Simulation summary

rhombohedral dirhodium trioxide (space group R-3c), +3% (0001) biaxial strain, out-of-plane dimension fixed
functional: PBE
average nearest-neighbor distance ⟨dNN⟩: 2.103 Å
minimum first-shell coordination distance d_min of O: 2.103 Å
longest O–X distance (X = first-shell neighbor): 2.112 Å

ScRh6C2S2 (space group Pm), +1% biaxial strain in the (100) plane
functional: PBEsol
longest Sc–X distance (X = first-shell neighbor): 2.535 Å
relative change in the (100) interplanar spacing: -1.399 %

tetragonal Y2Si2O5Se2 (space group I4/mmm), at 4 GPa
functional: PBEsol
atomic volume: 13.4 Å3/atom

trigonal Zr2Si3C3Sn2 (space group P3m1), at 6 GPa
functional: r2SCAN
density of states within about 0.2 eV of the Fermi energy: 0.477 states/eV per atom